DFT results

| Compound | Space group | Theory | Theoretical band gap [eV] |
|---|---|---|---|
| monoclinic CrPd2 intermetallic | #11 | r2SCAN | 0.00 |